the aqueous cleavage of the Si-N bond of Si(NH2)3-NH2 (a cluster model of silicon nitride) by F⁻ with NH4⁺, 3 further explicit waters, etchant at 1 mol/L, its parts already together, associative path | PBE0-D3(BJ)/SMD//B3LYP-D4 (remark: this method missed its lab check; the change with temperature is unreliable; ωB97M-V's Si-N barriers are far below those from measured etch rates) | log10 of the pseudo-first-order Eyring rate constant per bond in s⁻¹ at 80 °C and 1 mol/L preassociated etchant: 5.4